Simulation summary

When an extra Mo atom in amorphous GeS2 (charge 0, mean over cells) is calculated with r²SCAN (remark: a learned potential made the glass; the guest binds to a flaw of the glass in some cells), the Q<sub>Bader</sub>(Mo) at the initial minimum of the migration path is 1.43 e, the total magnetisation at the starting point of the migration path is 0.0 Bohr magnetons, the d<sub>min</sub>(Mo–X), X = any atom, migration initial state is 2.11 angstrom and the initial-state strain energy of the glass matrix for migration is 5.30 eV.

When an Mo atom dissolved interstitially in amorphous ZrO<sub>2</sub> (total cell charge +6, mean over cells of the lowest-energy site) is calculated with r²SCAN (remark: a learned potential made the glass), the net Bader charge of Mo is 2.83 e and the total spin magnetic moment is 0.0 Bohr magnetons.

When Mo on W's site next to interstitial H in 2H-WS2 (space group P63/mmc) (2H polytype, at the measured lattice, charge +1, atom: Mo with 6 S at 2.40 Å, part of the defect) is calculated with r²SCAN, the Mo Bader charge q (ground state) is 1.22 e.

When a surface Mo atom (bonded to H and 10 Mo; level with the adsorbate-free surface's top heavy atom; one of 4 alike) beside reacted SiH3(NMe2) (split into C2H6NSi (on Mo) and 3 × H (on Mo)) on clean Mo(110) (0.89 nm⁻² coverage) is calculated with r2SCAN on r2SCAN+rVV10 geometries (remark: other products may be lower), the ground-state q<sub>Bader</sub>(Mo) is 0.07 e and the Bader charge on Mo in the core-hole state, including the charge of the hole is -0.37 e.

When an Mo atom dissolved interstitially in amorphous TeO<sub>2</sub> (total cell charge +3, mean over cells of the lowest-energy site) is calculated with r²SCAN (remark: a learned potential made the glass), the net Bader charge of Mo is 2.44 e and the total spin magnetic moment is 1 Bohr magnetons.

We ran r²SCAN on molybdenum diffusion via vacancies in RhSi (space group #62) (Rh-site species + V_Rh pair, cell setting with b < a < c) and found that its net Bader charge of the Mo atom in the transition state is 0.31 e, its μ(Mo) at the transition state is 0 Bohr magnetons, its relaxation volume at the saddle point is 3.5 Å3, its closest Mo-Si contact in the saddle-point configuration is 2.44 angstrom and its closest Mo-Rh contact in the saddle-point configuration is 2.92 angstrom.

We ran r²SCAN on interstitial Mo in Ta4N5 (space group I4/m) and found that its Mo Bader charge is 1.21 e, its magnetic moment on the Mo atom is 0.64 Bohr magnetons, its V<sub>rel</sub> is 6.0 Å3 and its nearest Mo–N separation is 2.21 angstrom.

When an extra Mo atom in amorphous ZnSnO3 (charge +5, mean over cells) is calculated with r²SCAN (remark: a learned potential made the glass; charge or spin leaves the guest in some cells), the Q<sub>Bader</sub>(Mo) at the initial minimum of the migration path is 2.84 e, the total magnetisation at the starting point of the migration path is 1 Bohr magnetons, the d<sub>min</sub>(Mo–X), X = any atom, migration initial state is 1.77 angstrom and the initial-state strain energy of the glass matrix for migration is 11.06 eV.

We ran r²SCAN on interstitial molybdenum (Mo<sub>i</sub>) diffusion in Ta<sub>4</sub>N<sub>3</sub> (space group #139) (vacancy-ordered rock-salt structure) and found that its net Bader charge of the Mo atom in the transition state is 0.03 e, its μ(Mo) at the transition state is 0 Bohr magnetons, its relaxation volume at the saddle point is 25.5 Å3, its closest Mo-N contact in the saddle-point configuration is 2.08 angstrom and its closest Mo-Ta contact in the saddle-point configuration is 2.26 angstrom.

When a Mo atom (bonded to 5 Cl, and to Al of the surface) of intact adsorbed MoCl5 on clean Al(111) (0.91 nm⁻² coverage) is calculated with r2SCAN on r2SCAN+rVV10 geometries (remark: may be in another magnetic state), the ground-state q<sub>Bader</sub>(Mo) is 1.30 e, the Bader charge on Mo in the core-hole state, including the charge of the hole is 0.98 e, the ground-state local spin moment of Mo is -0.01 Bohr magnetons, the local spin moment m<sub>s</sub>(Mo) with the core hole present is 1.62 Bohr magnetons and the core-hole-induced increase in the adsorbate's Bader electron count (overestimates CT) is 1.15.

We ran r²SCAN on a substitutional molybdenum impurity at the iridium site in IrO<sub>2</sub> (space group #136) and found that its Mo Bader charge is 2.51 e, its magnetic moment on the Mo atom is 0.99 Bohr magnetons, its V<sub>rel</sub> is 2.0 Å3 and its nearest Mo–O separation is 1.95 angstrom.